| Crystal | Symmetry | System | Theory | Remark | Result |
|---|---|---|---|---|---|
| trigonal MgZn2O3 | P3m1 | under an applied pressure of 8 GPa | rev-vdW-DF2 | - | hole eff. mass (directional harmonic avg.) 0.646 m_0 |
| Hf3TiO8 | P-4m2 | at 12 GPa | GGA-PBEsol | doubtful | hole eff. mass (directional harmonic avg.) 1.098 m_0 |
| PbSbS2Br | C2/m | +2% uniaxial strain along [100] | GGA-PBEsol | - | hole eff. mass (directional harmonic avg.) 0.914 m_0; strain energy E_s 1.327 meV atom⁻¹; uniaxial stress (tension positive) 0.776 GPa |
| tetragonal SrCaTi2O6 | I-42m | (001) biaxial strain, ε = -2.4% | r²SCAN+D3(BJ)-ATM | - | hole eff. mass (directional harmonic avg.) 1.032 m_0; strain energy E_s 14.29 meV atom⁻¹; mean in-plane stress σ_∥ (positive = tensile) -8.572 GPa |
| cubic TlCaBr3 (thallium calcium bromide) | Pm-3m | in the CsCaBr3 lattice | GGA-PBEsol | - | hole eff. mass (directional harmonic avg.) 1.429 m_0 |
| rhombohedral Mg2TiGeO6 | R3 | ε_[0001] = -1.6%, uniaxial | GGA-PBEsol | doubtful | hole eff. mass (directional harmonic avg.) 1.300 m_0 |
| alpha-PbO | P4/nmm | +0.75% biaxial strain in the (001) plane | vdW-DF-cx | doubtful | hole eff. mass (directional harmonic avg.) 2.559 m_0 |
| orthorhombic HfSi2O6 | C222 | - | rSCAN | doubtful | hole eff. mass (directional harmonic avg.) 2.304 m_0 |
| rhombohedral Li2TaNbO6 | R3 | - | RPBE | - | hole eff. mass (directional harmonic avg.) 1.978 m_0 |
| monoclinic ScInSe3 | Cm | - | r²SCAN+rVV10 | - | hole eff. mass (directional harmonic avg.) 0.470 m_0 |
| orthorhombic GaB2N2P | Amm2 | in the AlB2N2P lattice | mBJ | - | hole eff. mass (directional harmonic avg.) 0.796 m_0 |
| rhombohedral ScZnAlO4 | R3m | (0001) biaxial strain, ε = -1.2% | PW91 | doubtful | hole eff. mass (directional harmonic avg.) 1.937 m_0 |
| GaAlP2 | Cm | - | LDA | - | hole eff. mass (directional harmonic avg.) 0.332 m_0 |
| trigonal HgZnS2 | P3m1 | - | GGA-PBE | - | hole eff. mass (directional harmonic avg.) 0.212 m_0 |
| WTe2 | - | sheet | SCAN | - | hole eff. mass (directional harmonic avg.) 0.371 m_0 |
| Mg6S4SeTe | P3m1 | - | GGA-PBEsol | - | hole eff. mass (directional harmonic avg.) 0.448 m_0 |